Computed values

## Mg2Rh3Si [Cmmm], (010) surface, 19.0 Å film
r²SCAN+SOC results
work function φ: 4.43 eV

## alpha-NbPt3, Au incorporated on the Pt sublattice (Au_Pt) (site 2 of 2), 1 in 24
TM results
remark: doubtful: it includes the strain energy of another functional's geometry
substitution energy: 0.79 eV

## Zr3CoSi2 [Pnma], (100) surface, 10.5 Å film
GAM results
remark: doubtful: it includes the strain energy of another functional's geometry
γ_surf: 1.97 J/m2

## Ta2Co [I4/mcm], Sn substituting for Co, 1 in 8
r²SCAN results
substitution energy: 1.42 eV

## HfSi2, (0001) slab, about 11 Å thick, with V for the outermost Hf
GGA-PBEsol results
net magnetic moment μ: 0.09 Bohr magnetons per atom

## orthorhombic Mn2ZrWO8 [Cmmm], (010) slab, 7.0 Å film
r²SCAN results
remark: not the ground state
net magnetic moment μ: 0.67 Bohr magnetons per atom

## trigonal HfTe2 [P-3m1], neutral F interstitial (F_i), under -2.4% of biaxial strain in the (0001) plane, 27-atom cell, Hf-rich
rev-vdW-DF2 results
defect formation enthalpy ΔHf: -2.20 eV

## Ti2RhPtCuAgAl2 [I-4]
HSE results
D(E) averaged from about 0.4 eV below to about 0.4 eV above EF: 0.416 states/eV per atom
mixing energy relative to Ti2RhPtCu2Al2 and Ti2RhPtAg2Al2 in the P-4m2 structure: -0.255 meV atom⁻¹